Computed values

tetragonal NiRu2 in P4/nmm; WC; density of states within about 0.2 eV of the Fermi level 1.290 states/eV per atom
tetragonal Al4Ni3Pd in P4/mmm; DFT (PBEsol); density of states within about 0.2 eV of the Fermi level 0.389 states/eV per atom
ZrCuSi2 in P4/nmm, -3% biaxial strain in the (001) plane, other dimensions held; DFT (LDA); density of states within about 0.2 eV of the Fermi level 0.362 states/eV per atom; energy relative to the unstrained cell 32.59 meV/atom; mean in-plane stress, positive in tension -12.77 GPa
NbWS2Se2 in P3m1, -2.4% biaxial strain in the (0001) plane, other dimensions held; PBE+D3(BJ); density of states within about 0.2 eV of the Fermi level 0.456 states/eV per atom; energy relative to the unstrained cell 18.01 meV/atom; mean in-plane stress, positive in tension -6.379 GPa